Calculated properties

Formula & System & Method & Remark & Smallest Ti-Ti separation across the vacancy [angstrom] \\
\hline
an N vacancy in a stack of monoclinic ZrO2(010) between TiN(001) electrodes with 5.5 more O per nm² & in the electrode's outer plane at interface 1, at a site bonded to 5 Ti, 9.2×10¹³ per cm² & DFT-r2SCAN & one site in one model; the defect moves or rebonds away from this site & 3.08 \\